Relaxed structures from a DFT study of the aqueous equilibrium [Cu(C3H4N2)2]⁺ + C3H4N2 ⇌ [Cu(C3H4N2)3]⁺; ligand, in any protonation state: imidazole

They can include metastable forms and fragments. Learned potentials proposed many of the starting structures.

A dissolved species (9 C, 1 Cu, 12 H and 6 N atoms, charge +1, singlet), relaxed in B3LYP-D4 in a continuum of water:
28
pbc="F F F"
Cu -0.016 0 0.005
C -2.183 3.455 1.009
C -2.068 2.102 0.808
N -0.77 1.805 0.43
C -0.113 2.959 0.404
N -0.935 3.975 0.748
H -3.02 4.08 1.308
H -2.825 1.329 0.908
H 0.935 3.096 0.146
C 3.645 0.378 -2.024
C 2.459 0.874 -1.542
N 1.767 -0.139 -0.901
C 2.523 -1.227 -0.995
N 3.663 -0.952 -1.665
H 4.459 0.84 -2.576
H 2.06 1.883 -1.613
H 2.283 -2.211 -0.598
C -1.672 -3.816 0.569
C -0.76 -2.95 0.021
N -1.021 -1.666 0.468
C -2.075 -1.757 1.273
N -2.492 -3.039 1.357
H -1.809 -4.89 0.473
H 0.06 -3.162 -0.661
H -2.552 -0.934 1.8
H -0.67 4.957 0.805
H 4.406 -1.618 -1.867
H -3.28 -3.369 1.911

A dissolved species with 12 outer waters (9 C, 1 Cu, 36 H, 6 N and 12 O atoms, charge +1, singlet), relaxed in B3LYP-D4 in a continuum of water:
64
pbc="F F F"
Cu 0.283 -0.357 -1.2
C -2.142 3.01 -0.372
C -1.973 1.692 -0.726
N -0.621 1.396 -0.734
C 0.005 2.521 -0.392
N -0.878 3.512 -0.168
H -3.034 3.62 -0.252
H -2.725 0.945 -0.966
H 1.082 2.645 -0.294
C 4.041 0.535 -2.809
C 2.799 0.889 -2.339
N 2.106 -0.255 -1.987
C 2.92 -1.276 -2.242
N 4.095 -0.838 -2.738
H 4.873 1.128 -3.18
H 2.362 1.879 -2.232
H 2.691 -2.328 -2.082
C -1.103 -4.126 -0.021
C -0.138 -3.291 -0.535
N -0.674 -2.026 -0.694
C -1.937 -2.103 -0.283
N -2.232 -3.354 0.121
H -1.084 -5.18 0.246
H 0.893 -3.514 -0.798
H -2.65 -1.283 -0.256
H -0.618 4.47 0.14
H 4.895 -1.439 -3.017
H -3.133 -3.637 0.547
O -0.784 0.186 2.138
H -1.767 0.087 2.19
H -0.599 0.338 1.194
O -0.608 2.727 3.222
H -1.366 3.178 2.819
H -0.629 1.818 2.834
O -3.477 -0.239 2.465
H -3.846 0.4 3.094
H -3.373 -1.083 2.973
O -5.367 -1.139 0.65
H -5.012 -1.036 -0.246
H -4.693 -0.723 1.238
O 1.546 4.296 2.576
H 2.174 3.769 2.06
H 0.81 3.672 2.797
O -0.335 -2.454 2.888
H -0.116 -2.991 2.109
H -0.388 -1.527 2.555
O -4.654 -3.698 1.583
H -5.015 -2.852 1.233
H -4.139 -3.425 2.373
O -2.967 -2.68 3.583
H -1.996 -2.695 3.375
H -3.039 -2.809 4.54
O 6.225 -2.5 -3.562
H 5.8 -3.217 -4.091
H 6.674 -2.955 -2.834
O 0.139 5.938 0.823
H 0.752 6.294 0.142
H 0.71 5.441 1.456
O 4.908 -4.366 -5.109
H 5.486 -4.997 -5.567
H 4.304 -4.922 -4.592
O 1.786 6.931 -1.209
H 2.298 7.713 -0.95
H 2.456 6.285 -1.486

A dissolved species with 12 outer waters (9 C, 1 Cu, 38 H, 6 N and 13 O atoms, charge +1, singlet), relaxed in B3LYP-D4 in a continuum of water:
67
pbc="F F F"
Cu -0.918 0.707 -1.751
C -4.023 2.43 0.527
C -3.412 1.385 -0.12
N -2.2 1.816 -0.634
C -2.091 3.101 -0.299
N -3.17 3.504 0.4
H -4.971 2.505 1.054
H -3.753 0.36 -0.247
H -1.252 3.75 -0.541
C -1.825 -3.382 -2.285
C -1.528 -2.147 -2.817
N -1.487 -1.213 -1.797
C -1.753 -1.876 -0.677
N -1.962 -3.184 -0.932
H -1.949 -4.359 -2.746
H -1.349 -1.874 -3.854
H -1.788 -1.451 0.322
C 2.765 2.609 -2.084
C 1.389 2.662 -2.093
N 0.887 1.377 -2.189
C 1.943 0.568 -2.236
N 3.088 1.275 -2.181
H 3.521 3.387 -2.024
H 0.737 3.53 -2.038
H 1.913 -0.517 -2.295
O -0.125 0.546 1.322
H -3.327 4.457 0.773
H -2.161 -3.87 -0.191
H 4.022 0.838 -2.11
H -0.621 0.051 2.028
H -0.801 0.933 0.739
O 1.555 -3.086 -1.79
H 1.416 -2.529 -0.984
H 0.747 -2.977 -2.316
O 3.933 -2.492 -3.007
H 3.047 -2.679 -2.605
H 3.739 -2.133 -3.886
O 1.373 -1.669 0.528
H 2.286 -1.338 0.694
H 0.802 -0.876 0.652
O -1.366 -0.999 3.167
H -2.26 -1.238 2.838
H -0.831 -1.812 3.017
O -2.352 -4.279 1.682
H -2.93 -3.514 1.883
H -1.456 -3.981 1.957
O 2.278 1.825 1.181
H 2.241 2.339 0.357
H 1.386 1.403 1.262
O 3.827 -0.421 0.89
H 4.295 -0.588 1.722
H 3.364 0.446 1.014
O 5.226 -0.497 -1.547
H 4.813 -0.519 -0.655
H 4.795 -1.233 -2.042
O 0.149 -3.22 2.403
H 0.689 -2.733 1.728
H 0.782 -3.646 2.999
O 2.823 3.412 3.39
H 2.087 4.036 3.478
H 2.599 2.873 2.597
O -3.674 6.104 1.439
H -3.039 6.394 2.113
H -3.645 6.802 0.765
O -3.826 -1.868 2.115
H -4.628 -1.805 2.657
H -4.045 -1.415 1.285
